Simulation summary

KNa2YCl6 in R3 | HSE06 | theoretical bandgap energy 6.83 eV
monoclinic C2F4 in #14, external pressure of 2 GPa | B1WC | theoretical bandgap energy 6.66 eV
triclinic C6H16O14 in #2, external pressure of 2 GPa | DSH | theoretical bandgap energy 9.36 eV
tetragonal Rb2SbSeCl5 in #107, +2.25% shear, axes [110] and [001] | mBJ | theoretical bandgap energy 1.11 eV
rhombohedral COS in #160 | DD-r2SCANH | theoretical bandgap energy 8.65 eV
orthorhombic ordered HgSnS0.5Te1.5 in #47 | LDA (VWN) | theoretical bandgap energy 0.00 eV
monoclinic HfZr2VN4 in #8, +0.75% [100] uniaxial strain | r2SCAN | theoretical bandgap energy 0.00 eV
tetradymite-type Bi2Te2Se in #166, +1.5% [1-100] uniaxial strain | HSE06+D3 | theoretical bandgap energy 0.56 eV [observed: Bi2Te2Se (R-3m): band gap = 0.3 eV (n-type)]
trigonal Na3LaAs2 in #164 | evGW0@r2SCAN | theoretical bandgap energy 1.50 eV
monoclinic Pd3TiTeSe7 in #8 | LDA | theoretical bandgap energy 0.00 eV
Ta2TiSiC4 in P3m1, P3m1 order with 10% unlike pairs | HSE06 | theoretical bandgap energy 0.00 eV
orthorhombic ordered Ba0.5Sr0.5ZrO3 in #44, -2% [100] uniaxial strain | PBE0@PBE | theoretical bandgap energy 6.07 eV
ZrSe2, sheet | HSE06 | theoretical bandgap energy 1.29 eV
trigonal Sr5PbSe6 in #162, lattice fixed to that of Sr5PbTe6 | r2SCAN0 | theoretical bandgap energy 3.92 eV
orthorhombic P2O3 in #36 | HSE06 (remark: doubtful: it relaxed to a cell whose proportions differ from the given one's by over 8%) | theoretical bandgap energy 5.57 eV
monoclinic PbSi4O9 in #5 | evGW@r2SCAN | theoretical bandgap energy 5.74 eV